First-principles data

We ran r2SCAN on a Ga atom (bonded to 4 O; 3.61 Å from the defect) at an O vacancy with one H 2.2 Å away (charge -1; as H on metal; the missing O was bonded to 3 Ga; the metals nearest to the vacant site are Ga at 1.5 Å, Ga at 1.6 Å, Ga at 2.2 Å, In at 3.2 Å and Ga at 3.4 Å) in amorphous In-Ga-O with In:Ga = 1:5 (remark: not checked against measurements; a learned potential made the glass; metals trap two of the electrons, and in HSE06 such forms are almost never as stable as charge +1; without the cell's charged background, about 0.2 eV higher per unit of positive charge; with the core hole its sign may differ) and found that its Ga 1s XPS binding energy shift (initial-state approximation) referenced to the mean of all Ga sites in the defect-free film is -0.62 eV and its initial-state Ga 1s core-level binding energy shift relative to the same atom in the defect-free structure is -0.15 eV.
We ran r2SCAN on a Ga atom (with a share of the trapped electrons; neighbours O at 1.91, 1.95 and 2.05 Å; nearest metal Zn at 2.39 Å; 2.9 Å from the defect) at interstitial H (charge -1; as a hydroxyl; nearest metals Ga at 2.4 Å, Ga at 2.6 Å, Ga at 2.9 Å, Zn at 3.0 Å and Ga at 3.1 Å) in amorphous Ga-Zn-O with Ga:Zn = 2:1 (remark: not checked against measurements; a learned potential made the glass; metals trap two of the electrons; without the cell's charged background, about 0.2 eV higher per unit of positive charge; with the core hole its sign may differ) and found that its Ga 1s XPS binding energy shift (initial-state approximation) referenced to the mean of all Ga sites in the defect-free film is -0.12 eV and its initial-state Ga 1s core-level binding energy shift relative to the same atom in the defect-free structure is -0.52 eV.